First-principles data

| compound | space group | system | method | remark | result |
|---|---|---|---|---|---|
| wurtzite GaN | P63mc | As on N's site next to As on N's site, in its lowest form at each charge | DD-r2SCAN | not checked against measurements | lowest principal elastic dipole moment at charge 0 (positive sign: defect expands the lattice) 42.8 eV; median of the three elastic dipole tensor eigenvalues for the defect with charge 0 (positive when the crystal tends to expand) 43.9 eV; largest principal value of the elastic dipole tensor in charge state 0 (positive for lattice expansion) 46.4 eV |
| 3C-SiC | F-43m | interstitial H, in its lowest form at each charge | HSE06 | not checked against measurements | min eig(P_ij), elastic dipole tensor, q = +1, E_F − E_VBM = 0 (positive for expansion) -1.3 eV; median eigenvalue of P_ij for q = +1 and E_F = E_v (positive = lattice expansion) 4.1 eV; highest principal component of the elastic dipole tensor, P_max (charge state +1, Fermi level at the valence band maximum, positive for expansion of the host) 5.1 eV |
| alpha-MoSi₂ | - | Al dopant on a Mo site | PBEsol | not checked against measurements | lowest eigenvalue of the elastic dipole tensor (positive for lattice expansion) 1.2 eV; second-largest principal component of the elastic dipole tensor (positive if the defect expands the lattice) 6.3 eV; largest principal value of the elastic dipole tensor (positive for lattice expansion) 6.3 eV |
| m-HfO₂ | - | Mg dopant on a Hf site, lowest-energy structure taken separately for each charge | r2SCAN | not checked against measurements | min eig(P_ij), elastic dipole tensor, q = -2, E_F − E_VBM = 0 (positive for expansion) -2.5 eV; median eigenvalue of P_ij for q = -2 and E_F = E_v (positive = lattice expansion) 0.4 eV; highest principal component of the elastic dipole tensor, P_max (charge state -2, Fermi level at the valence band maximum, positive for expansion of the host) 7.8 eV |
| α-Ta | - | W–vacancy pair, at the global minimum of its migration energy profile | r2SCAN | the same calculation in PBEsol missed its lab check | lowest eigenvalue of the elastic dipole tensor (positive for lattice expansion) -13.8 eV; second-largest principal component of the elastic dipole tensor (positive if the defect expands the lattice) -12.8 eV; largest principal value of the elastic dipole tensor (positive for lattice expansion) -12.8 eV |
| Si | - | defect pair of interstitial F and N on a lattice site, lowest-energy structure taken separately for each charge | r2SCAN | - | lowest principal elastic dipole moment at charge 0 (positive sign: defect expands the lattice) -16.4 eV; median of the three elastic dipole tensor eigenvalues for the defect with charge 0 (positive when the crystal tends to expand) -15.0 eV; largest principal value of the elastic dipole tensor in charge state 0 (positive for lattice expansion) 14.5 eV |
| bixbyite In₂O₃ | Ia-3 | Fe dopant on an In site, lowest-energy structure taken separately for each charge | r2SCAN | the supercell may bias an open shell's anisotropy; not checked against measurements | min eig(P_ij), elastic dipole tensor, q = +2, E_F − E_VBM = 0 (positive for expansion) -11.4 eV; median eigenvalue of P_ij for q = +2 and E_F = E_v (positive = lattice expansion) -11.4 eV; highest principal component of the elastic dipole tensor, P_max (charge state +2, Fermi level at the valence band maximum, positive for expansion of the host) -6.3 eV |
| A-La₂O₃ | - | interstitial Hf, at the global minimum of its migration energy profile | HSE06 | not checked against measurements | min eig(P_ij), elastic dipole tensor, q = +4, E_F − E_VBM = 0 (positive for expansion) 13.5 eV; median eigenvalue of P_ij for q = +4 and E_F = E_v (positive = lattice expansion) 14.7 eV; highest principal component of the elastic dipole tensor, P_max (charge state +4, Fermi level at the valence band maximum, positive for expansion of the host) 39.1 eV |